rev-vdW-DF2 predicts that SnGeSeTe (No. 6) (+5.4% shear strain between [100] and [010]) has a m_h* (harmonic average over directions) of 0.364 m0, a ΔE vs. the undeformed cell of 9.273 meV/atom and a shear stress component of 1.958 GPa.
PBEsol gives VNbO₅ (No. 8) (-2.4% biaxial strain in the (001) plane) a CBM effective mass of 1.48 m0.